Calculated properties

Mn2HfZr2S8 (C2/m) by DFT (PBEsol) → electronic DOS in a window of about ±0.4 eV centered on the Fermi energy 0.251 states/eV per atom, spin polarisation of the electronic states near the Fermi level 5.52 %, highest spin moment of any atom 3.931 μB, mixing energy relative to Mn2Zr3S8 and Mn2Hf3S8 in the C2/m structure -1.131 meV atom⁻¹
SnAsTe3, Al_As in a sheet, 1 in 7 by r2SCAN+SOC → electronic DOS in a window of about ±0.4 eV centered on the Fermi energy 0.409 states/eV per atom